Calculated properties

Ga on As's site next to O on As's site in zinc-blende GaAs in F-43m (charge 0, spin 1/2, about C1 symmetry, nucleus: Ga with 3 As at 2.44 to 2.49 Å and 1 Ga at 2.50 Å, 2.5 Å from the atom with the most spin) was studied in r2SCAN on HSE06 geometries (remark: the isotropic part lacks core polarization; in a test radical the isotropic part was over 25% off the all-electron value), where its ⁶⁹Ga isotropic hyperfine coupling equals 408 MHz and its Ga-69 dipolar hyperfine constant A_dip (A∥ = A_iso + 2A_dip) equals 58.0 MHz.
Within DD-PBE0 on HSE06 geometries, interstitial Ir in wurtzite GaN in P63mc (charge +2, spin 1/2, about Cs symmetry, nucleus: Ga with 4 N at 1.90 to 1.92 Å, 3.49 Å from the atom with the most spin) (remark: this charge is never the stable one; the isotropic part lacks core polarization) is found to have a ⁶⁹Ga isotropic hyperfine coupling of 3.60 MHz and a Ga-69 dipolar hyperfine constant A_dip (A∥ = A_iso + 2A_dip) of 5.84 MHz.
Within DD-PBE0 on HSE06 geometries, the carbon interstitial in beta-Ga2O3 in C2/m (charge +1, spin 1/2, about C1 symmetry, nucleus: Ga with 6 O at 1.93 to 2.08 Å, 3.2 Å from the atom with the most spin) (remark: this charge is never the stable one; the isotropic part lacks core polarization) is found to have a ⁶⁹Ga isotropic hyperfine coupling of 133 MHz and a Ga-69 dipolar hyperfine constant A_dip (A∥ = A_iso + 2A_dip) of 4.73 MHz.
Cl on O's site next to Ga on Al's site in α-Al2O3 in R-3c (charge 0, spin 1/2, about C1 symmetry, nucleus: Ga with 3 O at 1.90 to 2.03 Å and 1 Cl at 2.43 Å, part of the defect and with the most spin) was studied in PBEsol on HSE06 geometries (remark: this charge is never the stable one; the isotropic part lacks core polarization), where its ⁶⁹Ga isotropic hyperfine coupling equals 7799 MHz and its Ga-69 dipolar hyperfine constant A_dip (A∥ = A_iso + 2A_dip) equals 4.18 MHz.